{"compound": "zirconium molybdenum nitride (Zr3MoN5)", "space_group": "P-1", "method": "r2SCAN+rVV10", "formation energy [eV per atom]": -1.58}